Computed values

Formula  Symmetry  System  Method  Remark  Density of states within about 0.2 eV of the Fermi level [states/eV per atom]  Spin polarisation near the Fermi level [%]
FeCoPtNi  No. 119  (100) slab, 5.5 Å film  HISS  doubtful: the cells may be in different spin or electronic states, so their differences needn't come from the stated change  0.203  9.22